[HSE06] Si15C12N4 in I-43m: theoretical lowest direct bandgap = 2.83 eV